Computed values

Crystal & Space group & Theory & Result \\
\hline
AlGaHgSe$_2$Te$_2$ & C2 & r²SCAN+rVV10 & number of 5d electrons per mercury atom in filled states 10; occupied Hg 5d band centre relative to the VBM -6.67 eV; number of 4s electrons per gallium atom in filled states 1.1; occupied Ga 4s band centre relative to the VBM -7.03 eV; number of 4p electrons per gallium atom in filled states 1.8; number of 3p electrons per aluminum atom in filled states 1.8 \\
intermetallic Sr$_6$Rh$_2$Sn & Immm & r2SCAN meta-GGA & number of 4d electrons per rhodium atom in filled states 8.9; rhodium 4d band centre (filled states only, Fermi level at zero) -1.71 eV; number of 5s electrons per tin atom in filled states 1.8; tin 5s band centre (filled states only, Fermi level at zero) -6.86 eV; number of 5p electrons per tin atom in filled states 4.2; tin 5p band centre (filled states only, Fermi level at zero) -1.37 eV \\
NiRhZn4 & C2/m & r2SCAN meta-GGA & number of 3d electrons per nickel atom in filled states 9.1; nickel 3d band centre (filled states only, Fermi level at zero) -1.61 eV; number of 4d electrons per rhodium atom in filled states 8.9; rhodium 4d band centre (filled states only, Fermi level at zero) -2.41 eV; number of 3d electrons per zinc atom in filled states 10; zinc 3d band centre (filled states only, Fermi level at zero) -7.61 eV \\
PdPt2Ga2 & C2/m & r2SCAN meta-GGA & number of 4d electrons per palladium atom in filled states 9.3; palladium 4d band centre (filled states only, Fermi level at zero) -3.10 eV; number of 5d electrons per platinum atom in filled states 9.0; platinum 5d band centre (filled states only, Fermi level at zero) -3.61 eV; number of 4s electrons per gallium atom in filled states 1.1; gallium 4s band centre (filled states only, Fermi level at zero) -7.41 eV \\
intermetallic Zr$_3$Tc$_2$Al & P4/mmm & r2SCAN meta-GGA & number of 4d electrons per zirconium atom in filled states 3.0; zirconium 4d band centre (filled states only, Fermi level at zero) -1.98 eV; number of 4d electrons per technetium atom in filled states 6.2; technetium 4d band centre (filled states only, Fermi level at zero) -1.74 eV; number of 3p electrons per aluminum atom in filled states 2.3; aluminum 3p band centre (filled states only, Fermi level at zero) -2.35 eV \\
C$_9$H$_{21}$O$_4$P & P6$_3$ & r²SCAN+rVV10 & number of 2p electrons per oxygen atom in filled states 4.9; occupied O 2p band centre relative to the VBM -2.91 eV \\
intermetallic Cu$_5$ZnGa$_2$ & P4/mmm & r2SCAN meta-GGA & number of 3d electrons per copper atom in filled states 9.8; copper 3d band centre (filled states only, Fermi level at zero) -3.56 eV; number of 3d electrons per zinc atom in filled states 10; zinc 3d band centre (filled states only, Fermi level at zero) -8.04 eV; number of 4s electrons per gallium atom in filled states 1.4; gallium 4s band centre (filled states only, Fermi level at zero) -7.47 eV \\
C5H6AgN3O2 & Fdd2 & r²SCAN+rVV10 & number of 4d electrons per silver atom in filled states 9.8; occupied Ag 4d band centre relative to the VBM -2.63 eV; number of 2p electrons per carbon atom in filled states 2.5; occupied C 2p band centre relative to the VBM -5.86 eV; number of 2p electrons per oxygen atom in filled states 4.5; occupied O 2p band centre relative to the VBM -3.97 eV \\
intermetallic La$_2$RhIn & Pnma & r2SCAN meta-GGA & number of 5d electrons per lanthanum atom in filled states 2.1; lanthanum 5d band centre (filled states only, Fermi level at zero) -1.90 eV; number of 4f electrons per lanthanum atom in filled states 0.2; lanthanum 4f band centre (filled states only, Fermi level at zero) -1.75 eV; number of 4d electrons per rhodium atom in filled states 8.3; rhodium 4d band centre (filled states only, Fermi level at zero) -2.57 eV \\
intermetallic TiRhIrCu & F$\bar{4}$3m & r2SCAN meta-GGA & number of 3d electrons per copper atom in filled states 9.7; copper 3d band centre (filled states only, Fermi level at zero) -2.29 eV \\
sodium lithium beryllium fluoride (NaLiBeF$_4$) & Pnma & r2SCAN meta-GGA & number of 2p electrons per fluorine atom in filled states 5.7; occupied F 2p band centre relative to the VBM -1.21 eV \\
KNaHgI4 & P21/m & r²SCAN+rVV10 & number of 3p electrons per potassium atom in filled states 6.0; occupied K 3p band centre relative to the VBM -13.15 eV; number of 5d electrons per mercury atom in filled states 10; occupied Hg 5d band centre relative to the VBM -6.13 eV; number of 5p electrons per iodine atom in filled states 5.6; occupied I 5p band centre relative to the VBM -1.28 eV \\
intermetallic LaY$_3$Al$_8$ & P3m1 & r2SCAN meta-GGA & number of 5d electrons per lanthanum atom in filled states 2.5; lanthanum 5d band centre (filled states only, Fermi level at zero) -2.00 eV; number of 4f electrons per lanthanum atom in filled states 0.2; lanthanum 4f band centre (filled states only, Fermi level at zero) -1.31 eV; number of 4d electrons per yttrium atom in filled states 2.2; yttrium 4d band centre (filled states only, Fermi level at zero) -1.81 eV \\
intermetallic Ba$_2$Au$_{15}$Sn$_2$ & R$\bar{3}$m & r2SCAN meta-GGA & number of 5p electrons per tin atom in filled states 2.8; tin 5p band centre (filled states only, Fermi level at zero) -3.42 eV \\
HgSbI & C2/m & r²SCAN+rVV10 & number of 5p electrons per iodine atom in filled states 5.5; occupied I 5p band centre relative to the VBM -2.59 eV \\
Ag$_4$F$_4$S & C2/m & r2SCAN meta-GGA & number of 4d electrons per silver atom in filled states 9.7; silver 4d band centre (filled states only, Fermi level at zero) -2.85 eV; number of 3p electrons per sulfur atom in filled states 4.6; sulfur 3p band centre (filled states only, Fermi level at zero) -4.15 eV; number of 2p electrons per fluorine atom in filled states 5.7; fluorine 2p band centre (filled states only, Fermi level at zero) -3.99 eV \\
intermetallic Y$_5$RuPd$_2$ & Pbam & r2SCAN meta-GGA & number of 4d electrons per yttrium atom in filled states 1.9; yttrium 4d band centre (filled states only, Fermi level at zero) -1.92 eV; number of 4d electrons per ruthenium atom in filled states 7.6; ruthenium 4d band centre (filled states only, Fermi level at zero) -2.14 eV; number of 4d electrons per palladium atom in filled states 9.3; palladium 4d band centre (filled states only, Fermi level at zero) -3.41 eV \\
silver ruthenium bromide (Ag$_3$RuBr$_7$) & Cm & r²SCAN+rVV10 & number of 4d electrons per silver atom in filled states 9.9; silver 4d band centre (filled states only, Fermi level at zero) -2.63 eV; number of 4d electrons per ruthenium atom in filled states 6.6; ruthenium 4d band centre (filled states only, Fermi level at zero) -2.99 eV; number of 4p electrons per bromine atom in filled states 5.3; bromine 4p band centre (filled states only, Fermi level at zero) -2.74 eV \\
La3PdAu3 & Imm2 & r2SCAN meta-GGA & number of 5d electrons per gold atom in filled states 9.5; gold 5d band centre (filled states only, Fermi level at zero) -5.00 eV \\
intermetallic ZrAu$_6$Zn & C2/m & r2SCAN meta-GGA & number of 4d electrons per zirconium atom in filled states 3.1; zirconium 4d band centre (filled states only, Fermi level at zero) -3.13 eV; number of 5d electrons per gold atom in filled states 9.7; gold 5d band centre (filled states only, Fermi level at zero) -4.84 eV; number of 3d electrons per zinc atom in filled states 10; zinc 3d band centre (filled states only, Fermi level at zero) -7.66 eV \\
C$_{28}$H$_8$F$_{10}$S$_4$ & P$\bar{1}$ & r²SCAN+rVV10 & number of 2p electrons per carbon atom in filled states 2.5; occupied C 2p band centre relative to the VBM -6.09 eV; number of 1s electrons per hydrogen atom in filled states 0.7; occupied H 1s band centre relative to the VBM -7.18 eV; number of 3p electrons per sulfur atom in filled states 3.8; occupied S 3p band centre relative to the VBM -4.37 eV \\
intermetallic ScCoPdIn & F$\bar{4}$3m & r2SCAN meta-GGA & number of 5s electrons per indium atom in filled states 1.2; indium 5s band centre (filled states only, Fermi level at zero) -6.37 eV; number of 5p electrons per indium atom in filled states 2.7; indium 5p band centre (filled states only, Fermi level at zero) -2.87 eV \\
lithium nickel chloride (Li$_2$NiCl$_5$) & Cmcm & r²SCAN+U+rVV10 & number of 3d electrons per nickel atom in filled states 8.3; occupied Ni 3d band centre relative to the VBM -3.18 eV; number of 3p electrons per chlorine atom in filled states 5.5; occupied Cl 3p band centre relative to the VBM -1.68 eV \\
lanthanum palladium copper arsenide (La$_2$PdCu$_3$As$_4$) & P$\bar{4}$m2 & r2SCAN meta-GGA & number of 5d electrons per lanthanum atom in filled states 2.1; number of 4f electrons per lanthanum atom in filled states 0.2; lanthanum 4f band centre (filled states only, Fermi level at zero) -1.86 eV; number of 4d electrons per palladium atom in filled states 9.3; palladium 4d band centre (filled states only, Fermi level at zero) -3.17 eV; number of 3d electrons per copper atom in filled states 9.7 \\
BiClO$_2$Pb & Cmcm & r2SCAN meta-GGA & number of 6s electrons per lead atom in filled states 1.9; occupied Pb 6s band centre relative to the VBM -5.36 eV; number of 6p electrons per lead atom in filled states 1.0; occupied Pb 6p band centre relative to the VBM -2.74 eV; number of 6s electrons per bismuth atom in filled states 1.7; occupied Bi 6s band centre relative to the VBM -8.37 eV \\
LaPSe4 & P21/m & r²SCAN+rVV10 & number of 5d electrons per lanthanum atom in filled states 1.7; number of 4f electrons per lanthanum atom in filled states 0.2; occupied La 4f band centre relative to the VBM -1.16 eV; number of 3p electrons per phosphorus atom in filled states 3.0; number of 4p electrons per selenium atom in filled states 4.4; occupied Se 4p band centre relative to the VBM -2.13 eV \\
TaNb6Pd & Pm-3 & r2SCAN meta-GGA & number of 5d electrons per tantalum atom in filled states 3.9; tantalum 5d band centre (filled states only, Fermi level at zero) -1.83 eV; number of 4d electrons per niobium atom in filled states 4.2; niobium 4d band centre (filled states only, Fermi level at zero) -1.90 eV; number of 4d electrons per palladium atom in filled states 9.0; palladium 4d band centre (filled states only, Fermi level at zero) -3.86 eV \\
cesium silver tantalum telluride (CsAg$_2$TaTe$_4$) & Ama2 & r²SCAN+rVV10 & number of 5s electrons per tellurium atom in filled states 1.8; occupied Te 5s band centre relative to the VBM -10.99 eV; number of 5p electrons per tellurium atom in filled states 4.6; occupied Te 5p band centre relative to the VBM -2.32 eV \\
W3Al4Ge2 & C2 & r2SCAN meta-GGA & number of 5d electrons per tungsten atom in filled states 5.3; tungsten 5d band centre (filled states only, Fermi level at zero) -2.47 eV; number of 3p electrons per aluminum atom in filled states 2.1; aluminum 3p band centre (filled states only, Fermi level at zero) -4.09 eV; number of 4s electrons per germanium atom in filled states 1.2; germanium 4s band centre (filled states only, Fermi level at zero) -9.12 eV \\
nickel tantalum selenide (NiTa$_8$Se$_8$) & Pnma & r2SCAN meta-GGA & number of 3d electrons per nickel atom in filled states 8.6; nickel 3d band centre (filled states only, Fermi level at zero) -2.98 eV; number of 5d electrons per tantalum atom in filled states 4.0; tantalum 5d band centre (filled states only, Fermi level at zero) -2.81 eV; number of 4p electrons per selenium atom in filled states 4.4; selenium 4p band centre (filled states only, Fermi level at zero) -4.07 eV \\
intermetallic Ba$_2$AgGa & P4/mmm & r2SCAN meta-GGA & number of 4p electrons per gallium atom in filled states 2.9; gallium 4p band centre (filled states only, Fermi level at zero) -0.85 eV \\
gadolinium platinum silicide (GdPt$_2$Si$_2$) & P4/nmm & r2SCAN meta-GGA & number of 3p electrons per silicon atom in filled states 2.8; silicon 3p band centre (filled states only, Fermi level at zero) -4.31 eV \\